{"formula": "BaSrZrSnO6", "sg": "F-43m", "xc": "r²SCAN", "average volume per atom [Å³/atom]": 14}
{"formula": "BiSbSeTe2", "sg": "R3m", "xc": "PBE+D3(BJ)", "lattice parameter along the a axis [angstrom]": 4.238, "unit cell dimension c [angstrom]": 29.44, "ρ_calc [g/cm^3]": 7.235, "mean nearest-neighbor separation [angstrom]": 3.013, "average interlayer distance d [angstrom]": 9.813}
{"formula": "GaN", "sg": "Cmc21", "case": "Mg substituting for Ga, under +1.2% of biaxial strain in the (11-20) plane, 1 in 16", "xc": "SevenNet-l3i5 (machine-learned potential)", "substitution energy E_sub [eV]": 0.1}
{"formula": "ordered In0.5Al0.5N", "sg": "I-42d", "case": "(110)-oriented surface, 10.0 Å thick film", "xc": "PBE0@PBE", "VBM depth below vacuum [eV]": 6.5}
{"formula": "zinc-blende Si0.5Ge0.5", "case": "aluminum incorporated on the silicon sublattice, 1 in every 16 substituted", "xc": "GGA-PBEsol", "lattice parameter along the a axis [angstrom]": 5.550, "mean dopant–neighbour distance over the 4 closest atoms [angstrom]": 2.447, "atomic volume change ΔΩ/Ω0 [%]": 0.619}
{"formula": "ordered W0.5Mo0.5Se2", "sg": "P-6m2", "xc": "r2SCAN+D3(BJ)", "Hill shear modulus [GPa]": 37.74, "VRH-averaged elastic modulus E [GPa]": 91.35, "C11 [GPa]": 195.3, "C12 [GPa]": 43.89, "C13 [GPa]": 11.17, "C33 [GPa]": 52.56}
{"formula": "MgSc4CdAl2", "sg": "R-3m", "case": "lithium incorporated on the magnesium sublattice, 1 in every 4 substituted", "xc": "r²SCAN", "mean density of states in a window of roughly ±0.4 eV centred on EF [states/eV per atom]": 0.656}
{"formula": "Si2CGe", "sg": "Pmm2", "case": "neutral missing carbon atom (site 3 of 3), 32-atom simulation cell", "xc": "GFN1-xTB (tight binding)", "mean density of states in a window of roughly ±0.4 eV centred on EF [states/eV per atom]": 0.223}